crystal, space group, case, functional, remark, result
Si8C7Ge, Pmm2, "N substituting for C (site 2 of 5), 1 in 14", DFT-LDA, -, D(E) averaged from about 0.4 eV below to about 0.4 eV above EF 0.107 states/eV per atom
tetragonal In2BSb3, "I-4m2, No. 119", "Sb-site Bi (next to 2 B), 1 in 15", GGA-PBEsol, -, D(E) averaged from about 0.4 eV below to about 0.4 eV above EF 0.191 states/eV per atom
orthorhombic TaNb3C2, "Pmn2_1, No. 31", -, mBEEF, -, D(E) averaged from about 0.4 eV below to about 0.4 eV above EF 0.352 states/eV per atom
rhombohedral Ca2RhPt3, "R-3m, No. 166", -, HSE, -, D(E) averaged from about 0.4 eV below to about 0.4 eV above EF 0.394 states/eV per atom
monoclinic Hf8Co4SnSb3, "Cm, No. 8", -, r²SCAN+rVV10, -, "D(E) averaged from about 0.4 eV below to about 0.4 eV above EF 0.621 states/eV per atom; E_mix (ref. Hf2CoSn and Hf2CoSb, both P21/m) 0.317 meV per atom"
Sn2Si5C4Ge3, P1, "neutral C vacancy (site 4 of 4), 28-atom cell", HISS, -, D(E) averaged from about 0.4 eV below to about 0.4 eV above EF 0.118 states/eV per atom
tetragonal ZrPt2Ag, "I4/mmm, No. 139", "Pt-site Cu, 1 in 16", r²SCAN, -, D(E) averaged from about 0.4 eV below to about 0.4 eV above EF 0.359 states/eV per atom
L12 TiPd3, "Pm-3m, No. 221", "Ti-site Mn, 1 in 8", GGA-PBEsol, -, D(E) averaged from about 0.4 eV below to about 0.4 eV above EF 0.343 states/eV per atom; electron spin polarization in an energy window around EF 5.63 %; total spin moment ms of the cell 4.589 Bohr magnetons; maximum spin magnetic moment on a single atom 4.096 Bohr magnetons
trigonal Hf2ZrC3, "P-3m1, No. 164", "Zr-site Nb, 25% Nb", TM, -, D(E) averaged from about 0.4 eV below to about 0.4 eV above EF 0.183 states/eV per atom
φ-AgIn2, -, -, GGA-PBEsol, -, D(E) averaged from about 0.4 eV below to about 0.4 eV above EF 0.389 states/eV per atom
ScPd5S, P4/mmm, "neutral Sc-on-Pd antisite (12-fold site), 28-atom cell", r²SCAN, -, D(E) averaged from about 0.4 eV below to about 0.4 eV above EF 0.435 states/eV per atom
orthorhombic platinum silicide, -, "Si-site Mg, 1 in 16", DFT-LDA, -, D(E) averaged from about 0.4 eV below to about 0.4 eV above EF 0.231 states/eV per atom
MgLaCu2Si2, C2/m, -, optB88-vdW, -, D(E) averaged from about 0.4 eV below to about 0.4 eV above EF 0.345 states/eV per atom
trigonal Au6CuInSn8, "P-3m1, No. 164", "Sn-site Bi (site 2 of 4), 1 in 24", BLYP, doubtful, D(E) averaged from about 0.4 eV below to about 0.4 eV above EF 0.363 states/eV per atom
orthorhombic V6MoAl, "Amm2, No. 38", "Al-site Si, 1 in 4", r²SCAN+rVV10, -, D(E) averaged from about 0.4 eV below to about 0.4 eV above EF 1.035 states/eV per atom
tetragonal Ba5SrMg4, "P4/mmm, No. 123", -, r²SCAN+SOC, -, D(E) averaged from about 0.4 eV below to about 0.4 eV above EF 1.010 states/eV per atom
trigonal ZrTi2N3, "P-3m1, No. 164", "neutral H interstitial defect, 48-atom cell", GGA-PBEsol, -, D(E) averaged from about 0.4 eV below to about 0.4 eV above EF 0.373 states/eV per atom
monoclinic Ta3W3B4, "Cm, No. 8", "B-site N (site 1 of 3), 1 in 12", r²SCAN, -, D(E) averaged from about 0.4 eV below to about 0.4 eV above EF 0.320 states/eV per atom
δ-WN, P-6m2, "F substituting for N, 25% F", HSE, -, D(E) averaged from about 0.4 eV below to about 0.4 eV above EF 0.318 states/eV per atom
trigonal Ru3IrCo3, "P3m1, No. 156", "Co-site Fe (site 6 of 6), 16.7% Fe", r²SCAN, -, D(E) averaged from about 0.4 eV below to about 0.4 eV above EF 0.948 states/eV per atom; electron spin polarization in an energy window around EF -14.91 %; total spin moment ms of the cell 12.04 Bohr magnetons; maximum spin magnetic moment on a single atom 2.994 Bohr magnetons
tetragonal MgCdSSe, "P4/mmm, No. 123", -, HSE, -, D(E) averaged from about 0.4 eV below to about 0.4 eV above EF 0.025 states/eV per atom
tetragonal Sr2Pd3InSn4, "P-4m2, No. 115", "neutral Sn interstitial, 30-atom cell", HSE, -, D(E) averaged from about 0.4 eV below to about 0.4 eV above EF 0.301 states/eV per atom
HfIrCuAl, F-43m, "Zr substituting for Hf, 1 in 8", r²SCAN, -, D(E) averaged from about 0.4 eV below to about 0.4 eV above EF 0.539 states/eV per atom
rhombohedral Mo3S3I, "R-3, No. 148", "neutral I-site vacancy, 28-atom cell", GGA-PBEsol, -, D(E) averaged from about 0.4 eV below to about 0.4 eV above EF 0.541 states/eV per atom
AlB2-type niobium diboride, -, "B-site Al, 2.78% Al", BEEF-vdW, -, D(E) averaged from about 0.4 eV below to about 0.4 eV above EF 0.352 states/eV per atom
cubic AuBiAs, "P2_13, No. 198", -, GGA-PBEsol, -, D(E) averaged from about 0.4 eV below to about 0.4 eV above EF 0.432 states/eV per atom; arithmetic mean of the Voigt and Reuss shear moduli 23.69 GPa; VRH Young's modulus 65.29 GPa; single-crystal elastic constant C11 132.7 GPa; single-crystal elastic constant C12 67.63 GPa; single-crystal elastic constant C44 19.11 GPa
orthorhombic TaIrSi, "Pnma, No. 62", "Ta-site Ti, 1 in 8", r²SCAN, -, D(E) averaged from about 0.4 eV below to about 0.4 eV above EF 0.333 states/eV per atom
WTi2SiC4, Pm, "neutral Si interstitial, 32-atom cell", AM05, -, D(E) averaged from about 0.4 eV below to about 0.4 eV above EF 0.374 states/eV per atom
Ta4Re2MoIr, Pmmm, -, HSE, -, D(E) averaged from about 0.4 eV below to about 0.4 eV above EF 0.280 states/eV per atom; arithmetic mean of the Voigt and Reuss shear moduli 151.3 GPa; VRH Young's modulus 386.9 GPa; highest Gamma-point phonon wavenumber of the calculated cell 260.2 cm⁻¹; Hill-averaged Poisson ratio 0.279; polycrystalline longitudinal sound velocity 5.271 km/s
cubic Fe4RhPt, "F-43m, No. 216", "neutral Fe antisite on the Rh site, 24-atom cell", GGA-PBEsol, -, D(E) averaged from about 0.4 eV below to about 0.4 eV above EF 1.111 states/eV per atom; electron spin polarization in an energy window around EF 18.50 %; total spin moment ms of the cell 39.77 Bohr magnetons; maximum spin magnetic moment on a single atom 2.881 Bohr magnetons
rocksalt indium monotelluride, -, "In-site Lu, 1 in 16", r²SCAN, -, D(E) averaged from about 0.4 eV below to about 0.4 eV above EF 0.421 states/eV per atom
orthorhombic Ta8Pt, "Fmmm, No. 69", "Ta-site Zr (next to 8 Ta), 1 in 32", r²SCAN, -, D(E) averaged from about 0.4 eV below to about 0.4 eV above EF 0.868 states/eV per atom